Within MACE-MPA-0 (machine-learned potential), La₆LuSc (Pmm2) (3 + 3 superlattice) is found to have a formation energy of 0.05 eV per atom.
BaSrPt2Al2 (Pmm2) (1 + 1 superlattice) was studied in PBEsol, where its formation energy equals -0.70 eV per atom.
Within PBEsol, InGa₂PSb₂ (P3m1) is found to have a formation energy of -0.14 eV per atom.
Li2BiSbS4 (Pmma) (2 + 2 superlattice) was studied in MACE-MPA-0 (machine-learned potential), where its formation energy equals -0.65 eV per atom.
ordered W₀.₂₅Mo₀.₇₅ (P4/mmm) was studied in PET-OMAD-S (machine-learned potential), where its formation energy equals 0.00 eV per atom.
K2SnGeSb2 (P3m1) (2 + 2 superlattice) was studied in PET-OMAD-S (machine-learned potential), where its formation energy equals -0.30 eV per atom.
chalcopyrite AgAlS2 (I-42d) was studied in PET-OMAD-S (machine-learned potential), where its formation energy equals -0.76 eV per atom.
TiZrGe (Cmcm) was studied in r2SCAN, where its formation energy equals -0.69 eV per atom.
Within rSCAN, PtNiSi (F4̄3m) is found to have a formation energy of -0.61 eV per atom.
A sheet of gallium telluride was studied in r2SCAN (remark: doubtful: it includes the strain energy of another functional's geometry), where its formation energy equals -0.44 eV per atom.
CsLaHfZrO6 (Cm) (1 + 1 superlattice) was studied in MACE-MPA-0+D3(BJ) (machine-learned potential), where its formation energy equals -3.39 eV per atom.
Within PET-OMat-S (machine-learned potential), ordered CsI₀.₅Br₀.₅ (P4/mmm) (1 + 1 superlattice) is found to have a formation energy of -1.75 eV per atom.
Within PBE, Mo₂W₂SeTe₇ (Pm) (2 + 2 superlattice) (remark: doubtful: it includes the strain energy of another functional's geometry) is found to have a formation energy of -0.22 eV per atom.
Within PBEsol, MnCrN2F2 (Cmm2) (2 + 2 superlattice) is found to have a formation energy of -0.98 eV per atom.
Within MACE-MPA-0 (machine-learned potential), Nb₄CNO₂ (R3̄m) (1 + 1 superlattice) (remark: doubtful: it relaxed to a cell whose proportions differ from the given one's by over 8%) is found to have a formation energy of -1.24 eV per atom.
Within r2SCAN, ordered Mo₀.₂₅W₀.₇₅ (R3̄m) is found to have a formation energy of 0.00 eV per atom.
Within RPBE, Cd₃STe₂ (Imm2) (remark: doubtful: it includes the strain energy of another functional's geometry) is found to have a formation energy of -0.47 eV per atom.
Within SevenNet-l3i5 (machine-learned potential), K₂TaNbO₆ (R3m) is found to have a formation energy of -2.56 eV per atom.
Within MS2, LiAsSe₂ (Cm) (remark: doubtful: it includes the strain energy of another functional's geometry) is found to have a formation energy of -0.59 eV per atom.
Within WC, tin carbide (P6₃mc) (remark: doubtful: it includes the strain energy of another functional's geometry) is found to have a formation energy of 0.81 eV per atom.
Within rSCAN, a sheet of ordered GaSe₀.₅S₀.₅ (remark: doubtful: it includes the strain energy of another functional's geometry) is found to have a formation energy of -0.73 eV per atom.
Within PBE, NiPd (P4/mmm) (3 + 3 superlattice) is found to have a formation energy of 0.03 eV per atom.
Within LAK, Pd4SnPbGe2 (Pm) (1 + 1 superlattice) (remark: doubtful: it includes the strain energy of another functional's geometry) is found to have a formation energy of -0.25 eV per atom.
Ti₂Pt₂SiGe (P4̄m2) (1 + 1 superlattice) was studied in PET-OMAD-S+D3(BJ) (machine-learned potential), where its formation energy equals -0.92 eV per atom.
Within WC, ScTaO4 (Cmmm) (remark: doubtful: it includes the strain energy of another functional's geometry) is found to have a formation energy of -3.20 eV per atom.
Within PET-OMat-S (machine-learned potential), a sheet of zirconium monochloride (remark: doubtful: it includes the strain energy of another functional's geometry) is found to have a formation energy of -1.44 eV per atom.
Within PBEsol, a sheet of TaSe2 (remark: doubtful: it includes the strain energy of another functional's geometry) is found to have a formation energy of -0.80 eV per atom.
A sheet of platinum diselenide was studied in SevenNet-0+D3(BJ) (machine-learned potential), where its formation energy equals -0.24 eV per atom.
CuPt-ordered In₀.₅Ga₀.₅Sb was studied in r2SCAN+D4 (remark: doubtful: it includes the strain energy of another functional's geometry), where its formation energy equals -0.18 eV per atom.
Within r2SCAN+D3(BJ), strontium subnitride (R3̄m) (remark: doubtful: it includes the strain energy of another functional's geometry) is found to have a formation energy of -0.75 eV per atom.
Al₄PAs₂Sb (Amm2) was studied in PBE, where its formation energy equals -0.39 eV per atom.
Within PBEsol, orthorhombic palladium monogermanide is found to have a formation energy of -0.52 eV per atom.